DFT results

compound & space group & case & theory & average volume per atom [Å³ per atom] \\
\hline
Hf4CAs & I41md, #109 & - & DFT (r2SCAN) & 20 \\
Hf4CoNi3Ge4 & I-42m & - & DFT (r2SCAN) & 15 \\
In2SbAsS6Se2 & P1, #1 & - & hybrid DFT (HSE06) & 29 \\
Sn4AgAuPd2 & P-3m1, #164 & +0.5% uniaxial strain along [0001] & DFT (r2SCAN) & 21 \\